Computed values

Crystal & System & Method & Remark & Result \\
\hline
aqueous [Zn(C6H4N3)(H2O)5]⁺ & octahedral, singlet, ligand bound by 1 ring N; ligand, in any protonation state: benzotriazole & B3LYP-D4/C-PCM with no outer waters & - & O-H bond length of the most positive H 0.971 Å; zero-point energy 573.6 kJ/mol; coordination number of Zn 6 \\
Ti(N(CH3)2)2Cl adsorbed on Al-terminated Al3Ti(110) & - & rev-vdW-DF2 & this method missed its lab check & formation energy (against Ti(s), CH4(g), NH3(g), HCl(g) and H2(g)) -0.56 eV \\
gaseous Ir(C2H4)⁻ & singlet, anion of: (ethylene)iridium & PBE0-D3(BJ)//ωB97X-D3(BJ) & a ground state's spin is unsure & electronic energy of the triplet relative to the singlet 0.21 eV \\
the gas-phase dissociative electron attachment e⁻ + PF2Br → PF2⁻ + Br & - & CCSD(T)//ωB97X-D3(BJ) & not checked against measurements & thermochemical threshold energy at 0 K 2.19 eV \\